We ran r2SCAN molecular dynamics on the recoil ejection of SiHF from the surface of Si₀.₅Ge₀.₅(100)-(2×1):H surface (initially one H per dimer atom) with HF added at a coverage of 0.8 nm⁻² (kick along the outward normal to the group SiHF as a whole, which has 2 Si-Si bonds to the surface and whose Si lies 1.47 Å below the highest atom, 1.22 nm² cell at 0 K, one trajectory after a recoil of 7.019 eV) and found that its backward pull on the SiHF unit 151.3 fs into the trajectory is 0.15 eV/Å.